First-principles data

| formula | space group | method | P$_{sp}$ [μC cm⁻²] |
|---|---|---|---|
| KOH·H2O | Cm | r2SCAN+rVV10, at 0 K, by one route | 31.5 |